{"compound": "VTaCu2Li4S8", "space_group": "P-4m2", "system": "temperature: 300", "method": "r2SCAN meta-GGA", "maximum directional lattice thermal conductivity at room temperature from the Boltzmann transport equation with r2SCAN [W/(m K)]": 7.68, "directionally averaged lattice thermal conductivity κl at room temperature for a monoisotopic composition (Peierls–Boltzmann equation, r2SCAN) [W/(m K)]": 4.23, "relative weight of four-phonon processes in the scattering of heat-conducting phonons at room temperature (r2SCAN Boltzmann transport) [%]": 20.7, "phonon mean free path at 50% cumulative lattice thermal conductivity at room temperature (BTE, r2SCAN) [nm]": 45.8, "aa component of the lattice thermal conductivity tensor at room temperature (BTE with r2SCAN force constants) [W/(m K)]": 2.45, "b-axis lattice thermal conductivity at room temperature from the Boltzmann transport equation with r2SCAN [W/(m K)]": 2.45}
{"compound": "In4ZnON4", "space_group": "Cmc21", "method": "r2SCAN+rVV10", "magnetic moment per atom [μ_B/atom]": 0.00}